DFT results

Compound & Symmetry & Method & 5d-projected electron count per La site in the occupied bands & Band center ε_5d − E$_{F}$ of occupied La states [eV] & 4f-projected electron count per La site in the occupied bands & Band center ε_4f − E$_{F}$ of occupied La states [eV] & 3d-projected electron count per Cu site in the occupied bands & Band center ε_3d − E$_{F}$ of occupied Cu states [eV] \\
\hline
La$_{2}$CuZnSi$_{2}$ (lanthanum copper zinc silicide) & P$\bar{6}$m2 & r2SCAN meta-GGA & 2.2 & -2.21 & 0.2 & -1.71 & 9.7 & -3.31 \\